DFT results

## GeS₂ (P4₂/nmc, No. 137), S on the Ge site (S_Ge)
DD-RSH-CAM results
double acceptor level (1-/2-) above E_v: 1.90 eV
double acceptor level (1-/2-) below E_c: 0.91 eV

## Ag₂CdSiTe₄ (I4̄2m, No. 121), Li substitutional on Cd (Li_Cd)
r2SCAN+rVV10 with HSE06 band edges results
acceptor level (0/1-) above E_v: 0.04 eV
acceptor level (0/1-) below E_c: 1.07 eV

## zincblende MgTe, Li interstitial defect (Liᵢ)
HSE06 hybrid DFT results
donor level (1+/0) above E_v: 3.28 eV
donor level (1+/0) below E_c: 0.05 eV

## AgAsTeO₆ (P3̄1c, No. 163), Pm substitutional on Ag (Pm_Ag)
HSE06 hybrid DFT results
remark: further charges may be stable; 4f levels left out
double donor level (2+/1+) above E_v: 1.87 eV
double donor level (2+/1+) below E_c: 0.24 eV
donor level (1+/0) above E_v: 2.05 eV
donor level (1+/0) below E_c: 0.06 eV

## Cd3Se2S (Cc), S on Cd's site, site 4a at 0.02 0.42 0.01
DD-RSH-CAM results
double acceptor level (1-/2-) above E_v: 2.03 eV
double acceptor level (1-/2-) below E_c: 0.17 eV

## Ca₃Zn₃Te₂O₁₂ (Ia3̄d, No. 230), Li substitutional on Zn (Li_Zn)
r2SCAN with HSE06 band edges results
remark: further charges may be stable
acceptor level (0/1-) above E_v: 1.14 eV
acceptor level (0/1-) below E_c: 3.09 eV

## zircon-type HfSiO₄, Si on the Hf site (Si_Hf)
r2SCAN meta-GGA results
remark: the host may rearrange around Si_Hf(+2)
double donor level (2+/1+) above E_v: -0.32 eV

## Ge3SiO8 (P3221), O vacancy, site 6c at 0.19 0.55 0.92
r2SCAN with HSE06 band edges results
remark: further charges may be stable
transition level (2+/0) above E_v: 2.15 eV
transition level (2+/0) below E_c: 3.70 eV
acceptor level (0/1-) above E_v: 5.42 eV
acceptor level (0/1-) below E_c: 0.43 eV

## CaAcAgTe₃ (P2₁/m, No. 11), Ca vacancy defect (v_Ca)
HSE06 hybrid DFT results
double acceptor level (1-/2-) above E_v: 0.43 eV
double acceptor level (1-/2-) below E_c: 1.05 eV

## 3C-GaP, O-H pair (O_P–Hᵢ)
HSE06 hybrid DFT results
transition level (2+/0) above E_v: 0.59 eV
transition level (2+/0) below E_c: 1.65 eV

## Lu₂Ge₂O₇ (P1̄, No. 2), Lu vacancy defect (v_Lu), Wyckoff site 2i, x = 0.23, y = 0.45, z = 0.24
HSE06 hybrid DFT results
remark: further charges may be stable
acceptor level (0/1-) above E_v: 1.59 eV
acceptor level (0/1-) below E_c: 3.71 eV
double acceptor level (1-/2-) above E_v: 1.74 eV
double acceptor level (1-/2-) below E_c: 3.56 eV
triple acceptor level (2-/3-) above E_v: 2.02 eV
triple acceptor level (2-/3-) below E_c: 3.28 eV

## InGa₂N₃ (Cmc2₁, No. 36), Si substitutional on Ga (Si_Ga)
DD-RSH-CAM results
remark: further charges may be stable
donor level (1+/0) above E_v: 2.41 eV
donor level (1+/0) below E_c: 0.02 eV

## alpha-Al2O3 (R-3c), C on Al's site next to F on O's site
r2SCAN meta-GGA results
remark: C_Al–F_O(-3) has rearranged away from the named sites; C_Al–F_O(-4) can rearrange into a lower defect; C_Al–F_O(-4) has rearranged away from the named sites; C_Al–F_O(-4) may not be converged; C_Al–F_O can rearrange into a lower defect
transition level (3-/4-) above E_v: 5.90 eV

## CuScSb₂S₅ (Cmc2₁, No. 36), Cu vacancy defect (v_Cu)
HSE06 hybrid DFT results
acceptor level (0/1-) above E_v: 0.03 eV
acceptor level (0/1-) below E_c: 1.55 eV

## Ca2GeSiN4 (I-4), interstitial H
HSE06 hybrid DFT results
transition level (1+/1-) above E_v: 3.09 eV
transition level (1+/1-) below E_c: 1.91 eV

## LaGeBO₅ (P3₁, No. 144), Ge on the La site (Ge_La)
HSE06 hybrid DFT results
transition level (1+/1-) above E_v: 1.97 eV
transition level (1+/1-) below E_c: 4.12 eV

## orthorhombic Sb₂O₃ (Pccn, No. 56), Al substitutional on Sb (Al_Sb)
HSE06 hybrid DFT results
remark: further charges may be stable
transition level (0/2-) above E_v: 2.76 eV
transition level (0/2-) below E_c: 0.43 eV

## monoclinic Ga₂O₃, Li-vacancy pair (Li_Ga–v_O)
PBE0 results
double donor level (2+/1+) above E_v: 1.01 eV
donor level (1+/0) above E_v: 1.35 eV
transition level (0/2-) above E_v: 3.94 eV

## NASICON-type SrZr₄(PO₄)₆, Sr on the Zr site (Sr_Zr), Wyckoff position 6c at (0, 0, 0.15)
HSE06 hybrid DFT results
remark: further charges may be stable
double acceptor level (1-/2-) above E_v: 1.34 eV
double acceptor level (1-/2-) below E_c: 5.07 eV

## ZnSiAsP (Cc), Si vacancy
HSE06 hybrid DFT results
transition level (3-/4-) above E_v: 1.76 eV
transition level (3-/4-) below E_c: 0.05 eV

## ordered Mg₀.₇₅Zn₀.₂₅Se (P4̄3m, No. 215), Er substitutional on Zn (Er_Zn)
HSE06 hybrid DFT results
remark: 4f levels left out
donor level (1+/0) above E_v: 3.20 eV
donor level (1+/0) below E_c: 0.05 eV

## La₃Ga₅SnO₁₄ (P321, No. 150), Al substitutional on Sn (Al_Sn)
r2SCAN with HSE06 band edges results
remark: By its imaginary polar vibration the perfect crystal would distort at 0 K, and these numbers are for the undistorted form
acceptor level (0/1-) above E_v: 1.48 eV
acceptor level (0/1-) below E_c: 3.69 eV

## cubic CsK₂Sb, Te substitutional on Sb (Te_Sb)
DD-RSH-CAM results
remark: further charges may be stable
donor level (1+/0) above E_v: 2.11 eV
donor level (1+/0) below E_c: 0.01 eV

## BaTb₂S₄ (Pnma, No. 62), Ba on the Tb site (Ba_Tb), Wyckoff position 4c at (0.07, 0.25, 0.39)
r2SCAN+rVV10 with HSE06 band edges results
remark: further charges may be stable; 4f levels left out
acceptor level (0/1-) above E_v: 0.54 eV
acceptor level (0/1-) below E_c: 2.04 eV